Simulation summary

With ωB97X-D3(BJ), we obtain for gaseous Ni(dmae)2⁻ (doublet, anion of: bis(2-dimethylaminoethoxo)nickel) a zero-point energy of 7.802 eV.

With ωB97X-D3(BJ), we obtain for gaseous BMe2Ph⁺ (doublet, cation of: dimethyl(phenyl)borane) a zero-point energy of 4.544 eV.

Calculations on gaseous Ge(MeCp)2⁺ (doublet, rearranged, cation of: bis(methylcyclopentadienyl)germanium) with ωB97X-D3(BJ) yield a zero-point energy of 6.050 eV.

Calculations on gaseous Sc(NHMe)3 (name: tris(methylamido)scandium) with ωB97X-D3(BJ) yield a zero-point energy of 4.355 eV.

Calculations on gaseous Cr(CO)4(NCMe)⁺ (quartet, cation of: (acetonitrile)tetracarbonylchromium) with ωB97X-D3(BJ) (remark: a ground state's spin is unsure) yield a zero-point energy of 2.142 eV.

Calculations on gaseous Se(OiPr)2⁺ (doublet, cation of: diisopropoxoselenium) with ωB97X-D3(BJ) yield a zero-point energy of 5.387 eV.

Calculations on gaseous Pd(MeCp)(allyl) (name: (allyl)(methylcyclopentadienyl)palladium) with ωB97X-D3(BJ) yield a zero-point energy of 4.986 eV.

Calculations on gaseous SbCl3(OMe2)⁻ (doublet, in loosely held pieces, anion of: trichloro(dimethyl ether)antimony) with ωB97X-D3(BJ) yield a zero-point energy of 2.273 eV.